DFT results

| formula | space group | method | result |
|---|---|---|---|
| vacancy-ordered double perovskite Cs2HfCl6 | - | r2SCAN+rVV10 | electron effective mass m* 2.30 m_0 |
| Pd4 Se8 Sn1 | F-43m | r²SCAN | mean Bader atomic volume of palladium 16.3 Å³; mean Bader atomic volume of tin 25.6 Å³; mean Bader atomic volume of selenium 27.7 Å³ |
| O4 Se1 Zn1 | Pmn21 | r²SCAN | volume 12 Å3/atom |
| La4SnBiSe2 | P2/m | r2SCAN+rVV10 | K0 60 GPa |